Computed values

HSE06@PBE run on HfSSe, isolated sheet finished: ionisation energy = 6.12 eV